DFT results

PBEsol on HSE06 geometries gives the B_{Al}–V_{N} center in wurtzite aluminum nitride (#186) (charge +2, spin 1/2, about Cs symmetry, nucleus: Al with 4 N at 1.88 to 1.98 Å, 3.09 Å from the atom with the most spin) (remark: the isotropic part lacks core polarization) a ²⁷Al isotropic hyperfine coupling constant of 8.58 MHz and a ²⁷Al dipolar hyperfine coupling b (A∥ = a_iso + 2b) of 0.41 MHz.